When Ba4O12SnW2 (space group R-3m, rhombohedral) is calculated with PBEsol, the formation enthalpy is -2.65 eV/atom.
When RbSb2Sn2 (space group R-3m, rhombohedral) is calculated with r²SCAN+rVV10, the formation enthalpy is -0.25 eV/atom.